Sr2Mg3Se5 [R-3m], carriers: holes, level: amset, length: 16, thickness: 5, oxide: 1, gates: 2, supply: 0.7, off: -8 by DEVSIM, from AMSET on r²SCAN's bands => p-channel ION 589 μA/μm